Computed values

At the LDA level, Rh<sub>2</sub>CoBi (No. 139) (↑↑↓ spin order) shows a total magnetic moment per atom of 0.16 μ_B/atom.

According to HSE06, PrVOSe<sub>2</sub> (No. 12) (biaxial ε<sub>∥</sub> = -1%, (001) plane) has a total magnetic moment per atom of 0.80 μ_B/atom.

According to PBEsol, Cd<sub>3</sub>SnS<sub>2</sub>Se<sub>2</sub> (No. 25) (at the lattice parameters of Pb<sub>3</sub>SnS<sub>2</sub>Se<sub>2</sub>) has a computed band gap of 0.00 eV.

According to SevenNet-0 (machine-learned potential), Ti<sub>10</sub>FeCo (No. 139) has a second-order elastic constant C<sub>44</sub> of 30.80 GPa, a ν<sub>H</sub> of 0.419, a longitudinal wave velocity of the polycrystalline aggregate of 5.533 km s⁻¹, a transverse sound velocity v<sub>t</sub> of the polycrystalline aggregate of 2.069 km s⁻¹ and a Debye temperature (elastic) of 278.2 K.

At the r2SCAN level, AgCu<sub>2</sub>PSe<sub>4</sub> (No. 121) shows an a-axis lattice constant of 5.787 Å, a unit-cell parameter c of 10.39 Å, a calculated density of 5.554 g/cc and an average distance from each atom to its closest neighbor of 2.347 Å.

At the r2SCAN level, stannite Cu<sub>2</sub>CdSnSe<sub>4</sub> (No. 121) (uniaxially strained by -3% along [100], zero transverse strain) shows an average distance from each atom to its closest neighbor of 2.446 Å, a shortest center-to-vertex distance in the Cu coordination polyhedron of 2.394 Å and a longest Cu–X distance (X = first-shell neighbor) of 2.396 Å.

At the PBEsol level, CaTaNbFe3 (I4/mmm) (on the lattice of CaTaNbRu3) (remark: doubtful) shows a total magnetic moment per atom of 0.04 μ_B/atom.

At the PBEsol level, L12 AgCu<sub>3</sub> shows a calculated density of 9.671 g/cc, an average distance from each atom to its closest neighbor of 2.627 Å, an a-axis lattice constant of 3.715 Å and a mean distance d<sub>avg</sub> of the 12 nearest atoms from the Ag site of 2.627 Å.

According to r2SCAN+D3(BJ), HfZrSe2Te2 (P-3m1) (+1% biaxial strain in the (0001) plane) has a volume per atom of 28.5 Å³/atom.

According to r2SCAN, InGa<sub>2</sub>NSb<sub>2</sub> (No. 8) has a density of states within about 0.2 eV of the Fermi energy of 0.140 states/eV per atom.

According to EAM (force field), Mo3Ag4Cu (P2/m) (remark: doubtful: it relaxed to a cell whose proportions differ from the given one's by over 8%) has a bulk modulus K of 131 GPa.

According to PBEsol, MgAg<sub>2</sub>GeSe<sub>4</sub> (No. 1) has a volume per atom of 25.3 Å³/atom.